Calculated properties

[GFN1-xTB (tight binding)] GaB5N4P2 in Amm2, no. 38: mean electron effective mass = 0.40 m_e
[PBE] Mg2AuAg in Fm-3m, no. 225, -1.5% isotropic strain within the (111) plane: density of states within about 0.2 eV of the Fermi level = 0.273 states/eV per atom, mean Fermi velocity = 12.61 10⁵ m/s, mean in-plane stress, positive in tension = -2.488 GPa
[PBE] Li5SbO5 in C2/m, no. 12 (remark: doubtful): hole mass (harmonic mean over directions) = 1.468 m_e
[LDA] Pb2Ge2Se3Te3 in Cm, no. 8, using the Pb2Si2Se3Te3 cell parameters: computed band gap = 0.00 eV